Formula & System & Method & Remark & Lattice parameter a [Å] \\
\hline
rock salt Al0.75Sc0.25N with P on 4.17% of the anion sites & stress-free, one quasi-random Al36Sc12P2N46 cell & GGA-PBEsol & not checked against measurements & 4.220 \\
zinc blende ZnO co-doped with 4.17% Na and 4.17% B on the cation sites & stress-free, one quasi-random Zn44Na2B2O48 cell & GGA-PBEsol & not checked against measurements & 4.518 \\